the coincidence interface of tetragonal MoSi2(110) with Ru(0001) (matched at 7:19 surface cells, rotated by 4.2°, Ru strained by 1.6% and 1.3%) was studied in r²SCAN+rVV10 (remark: not checked against measurements; an idealized interface), where its energy per unit area to cleave the MoSi2 just behind its interfacial layer equals 4.32 J m⁻². the coincidence interface of tetragonal MoSi2(110) with N-terminated TiN(111) (matched at 4:9 surface cells, rotated by 0.1°, TiN strained by 0.9% and 0.6%) was studied in r2SCAN meta-GGA (remark: not checked against measurements; an idealized interface; a lower structure may exist), where its energy per unit area to cleave the MoSi2 just behind its interfacial layer equals 4.23 J m⁻².